Calculated properties

Within PET-MAD-S 1.6 (machine-learned potential), TaNbSe (I4mm) (remark: doubtful: it includes the strain energy of another functional's geometry) is found to have a configurational energy relative to the ordered P4mm structure containing 54% unlike pairs of -10.95 meV/atom.